DFT results

According to DFT-r2SCAN, the (11-20) surface of HfTiN2 (R-3m) (9.3 Å film) has a surface formation energy of 2.87 J/m^2.

According to DFT-r2SCAN, CdRb2Cl2Br2(0 0 1) (I4/mmm, #139) (slab thickness = 8.4 Å) has a surface formation energy of 0.09 J/m^2.

According to DFT-PBEsol, the (010) surface of GaTaO4 (Pna21) (9.3 Å film) has a surface formation energy of 1.68 J/m^2.

At the DFT-PBEsol level, Pd3PtMg2(1 0 0) (Cmmm, #65) (slab thickness = 4.0 Å) shows a surface formation energy of 1.69 J/m^2.

According to DFT-PBEsol, BiIrP(1 1 0) (P21/c, #14) (slab thickness = 8.6 Å) has a surface formation energy of 1.41 J/m^2.

According to WC, ZnScY2(1 1 0) (P4mm, #99) (slab thickness = 12.1 Å) (remark: doubtful: it includes the strain energy of another functional's geometry) has a surface formation energy of 1.25 J/m^2.

According to EAM (force field), Cu2Pt3Co(1 1 0) (Pmm2, #25) (slab thickness = 6.5 Å) has a surface formation energy of 2.14 J/m^2.

At the PET-OMat-S (machine-learned potential) level, Sn6Mn6Hf(10-11) (P6/mmm, #191) (slab thickness = 12.2 Å) shows a surface formation energy of 1.01 J/m^2.